- NbAs (I41md), partner: Ag(111): a learned potential, on a structure that it relaxed and DFT didn't work of adhesion to Ag(111) by a learned potential, on a structure that it relaxed and DFT didn't 2.87 J/m², wetting ratio with Ag(111) by a learned potential, on a structure that it relaxed and DFT didn't 1.17